{"compound": "GeMoN2F4", "space_group": "Amm2", "method": "PBE+D2", "remark": "doubtful", "hole eff. mass (directional harmonic avg.) [m0]": 3.175}